Computed values

When Pm-3m Ni3Ge(110) on P63/mmc Ru(0001) is calculated with r2SCAN+rVV10, the ideal work of separation (W_sep) is 4.56 J/m², the closest atomic contact across the interface is 2.36 Å and the contact potential difference Φ(Ni₃Ge) − Φ(Ru) is -0.695 eV.